DFT results

rutile TiO$_2$, mercury-on-titanium substitution (Hg$_{\mathrm{Ti}}$), total spin moment of 0 μB in the 0 charge state and 1 μB in the -1 charge state, with a metastable structure in the 0 charge state by DD-r²SCAN (remark: one charge is never the lowest (negative U); depends on the cell's size; such barriers missed their lab check, and real ones can be far lower) → classical e⁻ capture barrier (CCD curve crossing, q$_{initial}$ = 0) 0.64 eV, Marcus barrier for conduction-band electron capture by the 0 charge state 0.80 eV
slab model of the cubic HfO$_2$ (111) surface (Fm-3m, free-standing, 5 cation layers), per face and per 44 Å² cell: 2 O exchanged, each for 2 F by r²SCAN+rVV10 (remark: not checked against measurements; the film left that phase as it relaxed, and what it became depends on the search) → excess stress per surface in the direction of the 7.13 Å cell edge (positive values tensile) -1.55 N/m, half the slab's total excess 2D stress perpendicular to the 7.13 Å lattice vector (tensile positive) 0.70 N/m, magnitude of the excess stress σ$_{xy}$ per face (x along the 7.13 Å cell edge) 4.65 N/m
Al(111) clean surface, reaction CCTBA → CO* + C11H10Co2O5* (dissociative adsorption), 1.10 nm² surface cell by RPBE//r²SCAN+rVV10 (remark: r2SCAN+rVV10 missed its lab check on barriers; a more strongly bound state lies off this path) → activation barrier relative to the adsorbed state 1.62 eV, energetic span of the reaction path (largest rise from any state to a later one) 1.87 eV
a shorted capacitor of tetragonal (P4mm) BaTiO3 (001) between Ag(001) electrodes, 17 cation planes thick, ending in TiO2, fcc Ag strained to fit the film, abrupt single-domain model by self-consistent HSE06 on r²SCAN+rVV10 geometries (remark: not checked against measurements; sensitive to the k-mesh; sensitive to spin; carriers spilled into the film in r2SCAN+rVV10, so barriers and fields reflect a pinned band edge, not the interface; a hybrid is unreliable in the metal) → out-of-plane electric field E$_{film}$ (negative if opposed to the polarization P) 0.6 MV/cm
amorphous InGaZnO$_4$ surface with OH at an areal density of 6.9 nm⁻², C atom (in C6H17HfN2O; bonded to 2 H, N and C; C-N 1.46 Å, C-C 1.53 Å) of the adsorbed product of the step O-Hf(NEtMe)3* + H2O → O-Hf(NEtMe)2(OH)* + HNEtMe (earlier: Hf(NEtMe)4 binds at O-H and loses NEtMe as HNEtMe), surface concentration Γ = 0.86 nm⁻² by PBEsol ΔSCF on r²SCAN+rVV10 geometries (remark: not checked against measurements; one small patch, and a learned potential made the glass; the surface is metastable, as it has a lower form; the product may have lower forms) → shift in C 1s core binding energy relative to carbon attached to 2 H, N and another C in Hf(NMeEt)4 gas -1.07 eV
amorphous In-Ga mixed oxide with a molar In-to-Ga ratio of 3:1, In atom (bonded to 5 O and 1 H; to 5 O without the defect; 1.96 Å from the defect) at an O vacancy holding one H (charge +1; as H on metal; the missing O was bonded to 3 In and 1 Ga; nearest metals Ga at 2.0 Å, In at 2.1 Å, In at 2.2 Å, In at 2.4 Å and In at 3.6 Å) by LAK on r²SCAN geometries (remark: such values missed their lab check, which had only other elements; a learned potential made the glass; the sign means little, as η is near 1) → C_Q(¹¹⁵In) 214 MHz
Ge(111), with one H on each top Ge atom, etch step (*Ge)2GeI2 → the surface without it + GeI2(g) (GeI2 leaving; once the site has reacted with 1 HI), 1.25 nm² cell by transition-state theory on RPBE//r²SCAN+rVV10 (remark: r2SCAN+rVV10 missed its lab check on barriers; the products lie above the transition state; the saddle may be that of another motion) → base-10 logarithm of the rate constant over the barrier, in s⁻¹, at 25 °C 2.7, base-10 logarithm of the rate constant over the barrier, in s⁻¹, at 250 °C 7.6, base-10 logarithm of the rate constant over the barrier, in s⁻¹, at 600 °C 10.2
hydroxylated α-Al$_2$O$_3$(0001) slab carrying 15.3 bridging OH groups per square nanometer of surface, Al atom (in AlBr; bonded to Br, and to 3 O of the surface) of the adsorbed product of the step O-H* + O-AlBr2* → (O)2AlBr* + HBr (earlier: AlBr3 monomer binds at O-H and loses Br as HBr), surface concentration Γ = 0.73 nm⁻² by r²SCAN ΔSCF on r²SCAN+rVV10 geometries (remark: its lab check passed, but had no case like this; the product may have lower forms) → ΔBE(Al 2p3/2) vs. the substrate peak 0.36 eV, initial-state contribution to the Al 2p3/2 core-level shift relative to the substrate peak 0.12 eV, final-state (screening) contribution to the Al 2p3/2 binding energy shift from the substrate line 0.24 eV
single bismuth adatom on a bare InAs(110) surface by HSE06//r²SCAN+rVV10 (remark: the same calculation in r2SCAN+rVV10 missed its lab check on barriers) → activation energy for surface diffusion by hopping, second-lowest-barrier direction 1.031 eV
In-Ga-Zn oxide (amorphous, 3:2:1 metal atomic ratio), O atom (bonded to 3 In; 3.10 Å from the defect) at an O vacancy holding one H (charge -1; as H on metal; the missing O was bonded to 2 In and 2 Ga; nearest metals Ga at 1.7 Å, Ga at 1.9 Å, In at 2.9 Å, In at 3.4 Å and In at 3.4 Å) by LAK on r²SCAN geometries (remark: such values missed their lab check; a learned potential made the glass; it may ionize in a larger cell; metals trap two of the electrons, and in HSE06 such forms are almost never as stable as charge +1; includes a lasting rearrangement of the glass) → ¹⁷O quadrupole coupling constant (C_Q) 4.40 MHz
surface reaction Si$_2$H$_6$(ads) → SiH$_3$SiH$_2$(ads) + H(ads) on Co/Si-terminated CoSi(100) initially covered with 8.5 Cl adatoms per nm², surface cell area 1.17 nm² by rev-vdW-DF2 (remark: this method missed its lab check on clean surfaces' barriers; the surface itself rearranges; it may split as it lands; the layer rearranges into a higher form than its reference, and a lower one may exist) → activation energy (E$_a$) relative to the adsorbed reactant state 1.12 eV
ZrB$_2$ (P6/mmm), palladium in an interstitial position (Pd$_{\mathrm{i}}$) by optB86b-vdW on r²SCAN geometries (remark: not checked against measurements; may not be converged with the cell's size; it pushes an atom of B off its site) → heat of solution of Pd from bulk palladium 7.54 eV